[PW6B95-D3(BJ)//ωB97X-D3(BJ)] product complex of the gas-phase oxygen transfer CoCp(CO) + N2O → CoOCp(CO) + N2, triplet (remark: not checked against measurements): H − H(separated reactants) at 298 K = -111.5 kJ mol⁻¹